DFT results

Calculations on Pt$_2$KAs$_2$ (I4/mmm) (using the KCo$_2$As$_2$ cell parameters) with PBEsol yield a bulk resistivity × MFP, c direction of 16.55 10⁻¹⁶ Ω m².
Calculations on Pd$_2$VMg (P4/mmm) with r2SCAN yield a bulk resistivity × MFP, c direction of 12.32 10⁻¹⁶ Ω m².